First-principles data

Task: estimate the HSE06 (relaxed in HSE06) + transition-state theory with r2SCAN prefactors result for an O vacancy in amorphous InGaZnO4 (cooled at 3 K/ps) (168-atom sample no. 6) (remark: a learned potential made the glass; not checked against measurements).
Answer: activation energy of diffusion for the defect in the +2 charge state, 100–400 °C 1.42 eV and base-10 logarithm of the diffusivity prefactor D<sub>0</sub> in cm²/s in the +2 charge state, 100–400 °C -1.5